First-principles data

Sc6Ir5Pt (space group Cmmm) by DFT-HSE06 (remark: doubtful: it includes the strain energy of another functional's geometry) → formation energy from the elements -1.24 eV atom⁻¹
YSc6N7 (space group Immm) by SevenNet-0+D3(BJ) (machine-learned potential) → formation energy from the elements -2.06 eV atom⁻¹
tetragonal CoTa8 (space group I4/mmm) by DFT-HSE06 (remark: doubtful: it includes the strain energy of another functional's geometry) → formation energy from the elements 0.04 eV atom⁻¹
trigonal RhLiKF6 (space group P312) by DFT-r2SCAN → formation energy from the elements -2.42 eV atom⁻¹
Fe3Pt2Ni (space group C2/m) by DFT-r2SCAN → formation energy from the elements -0.20 eV atom⁻¹
monoclinic TiZr2HfN4 (space group C2/m) by DFT-PBEsol → formation energy from the elements -1.89 eV atom⁻¹
Ag3Cu (space group P4/nmm) by PET-OMAD-S (machine-learned potential) → formation energy from the elements 0.03 eV atom⁻¹
rhombohedral GaIn3Pb2O8 (space group R-3m) by DFT-PBEsol → formation energy from the elements -1.53 eV atom⁻¹
SrCaPt8B2 (space group P6/mmm) by DFT-HSE06 → formation energy from the elements -0.77 eV atom⁻¹
orthorhombic BiSr2RbO5 (space group Immm) by MACE-MPA-0 (machine-learned potential) → formation energy from the elements -2.06 eV atom⁻¹
tetragonal Al2Au2Zr (space group P4/nmm) by r2SCAN+SOC (remark: doubtful: it includes the strain energy of another functional's geometry) → formation energy from the elements -0.59 eV atom⁻¹
tetragonal Cu2LuSi2 (space group I4/mmm) by r2SCAN-L (remark: doubtful: it includes the strain energy of another functional's geometry) → formation energy from the elements -0.50 eV atom⁻¹
tetragonal AgAu4Mn (space group P4/mmm) by SCAN+rVV10 (remark: not the ground state; doubtful: it includes the strain energy of another functional's geometry) → formation energy from the elements -0.19 eV atom⁻¹
tetragonal Pt5IrLa8 (space group I-4) by DFT-HSE06 → formation energy from the elements -1.07 eV atom⁻¹
rhombohedral Al2S3 (space group R-3c) by DFT-PBEsol → formation energy from the elements -1.10 eV atom⁻¹ [observed: Al2S3 (P61): formation enthalpy -724 kJ/mol (single crystal, 298 K)]
tetragonal Pt2Mo5Nb (space group P-4m2) by GAM (remark: doubtful: it includes the strain energy of another functional's geometry) → formation energy from the elements -0.06 eV atom⁻¹